Simulation summary

Formula & Case & Method & Remark & 150 °C rate constant for desorption as the intact molecule, as log10(k/s⁻¹) \\
\hline
methylated amorphous SiO2 as a model for SiOCH, with 2.8 Si–CH3 nm⁻² and 1.4 OH nm⁻² & HfCl4 adsorbed on a full inhibitor layer of bis(dimethylamino)dimethylsilane (bound by SiMe2(NMe2)2 + H* → SiC4H12N* + C2H7N; 0.7 per nm²), 1.45 nm² supercell & transition-state theory on rev-vdW-DF2//r²SCAN+rVV10 & not checked against measurements; one patch of a glass that a learned potential made; the slab may have a lower form; with estimated vibrations & 12.8 \\